First-principles data

Task: estimate the r2SCAN+D3(BJ) result for As substituting for S (next to 3 Pt) in SnPtS4 (space group P-3m1) (1 in 16).
Answer: lattice constant a 3.628 Å, lattice constant c 10.84 Å, mean distance from the doped site to its 3 nearest neighbours 2.455 Å and change in volume per atom -1.069 %

Task: estimate the r2SCAN+D3(BJ) result for N_{Se} in BiSb₃SeTe₅ (space group R3m, #160) (1/4 substitution).
Answer: lattice constant a 4.241 Å, lattice constant c 60.86 Å, mean distance from the doped site to its 3 nearest neighbours 2.137 Å and change in volume per atom -1.862 %

Task: estimate the DFT (PBE) result for Al_{Ge} in phenacite-type germanium nitride (1/12 substitution).
Answer: lattice constant a 8.148 Å, lattice constant c 3.102 Å, mean distance from the doped site to its 4 nearest neighbours 1.862 Å and change in volume per atom 0.305 %

Task: estimate the DFT (PBEsol) result for S_{As} (site 1 of 3) in Nb₆As₅P (space group C2, #5) (1/15 substitution).
Answer: lattice constant a 4.818 Å, lattice constant b 11.57 Å, lattice constant c 7.612 Å, mean distance from the doped site to its 6 nearest neighbours 2.559 Å and change in volume per atom -0.612 %